DFT results

compound & space group & system & functional & shortest Al–As bond length at peak stress among bonds present in the unstrained crystal [Å] & max. Al-As interatomic distance at max. stress (zero-strain neighbor list) [Å] \\
\hline
aluminium arsenide & F-43m & under (001)[100] shear, all other stress components relaxed & DFT (r2SCAN) & 2.41 & 2.60 \\